Simulation summary

[DFT (PBEsol)] elpasolite K2NaInF6: polycrystalline shear modulus in the Voigt-Reuss-Hill approximation = 22.56 GPa, VRH-averaged elastic modulus E = 57.55 GPa, C11 = 90.10 GPa, C12 = 19.04 GPa, C44 = 16.50 GPa
[PET-MAD-S 1.6 (machine-learned potential)] L12 YAl3: polycrystalline shear modulus in the Voigt-Reuss-Hill approximation = 59.31 GPa, VRH-averaged elastic modulus E = 138.5 GPa, C11 = 138.6 GPa, C12 = 34.96 GPa, C44 = 64.92 GPa, Poisson's ratio (Voigt–Reuss–Hill average) = 0.168
[PET-OMAD-S (machine-learned potential)] Heusler ZrCu2Al (Fm-3m): polycrystalline shear modulus in the Voigt-Reuss-Hill approximation = 38.73 GPa, VRH-averaged elastic modulus E = 105.5 GPa, C11 = 160.7 GPa, C12 = 110.4 GPa, C44 = 51.71 GPa, Poisson's ratio (Voigt–Reuss–Hill average) = 0.362
[DFT (PBE)] rock-salt RbH (Fm-3m, #225): polycrystalline shear modulus in the Voigt-Reuss-Hill approximation = 8.58 GPa, VRH-averaged elastic modulus E = 20.61 GPa, C11 = 24.36 GPa, C12 = 5.04 GPa, C44 = 7.93 GPa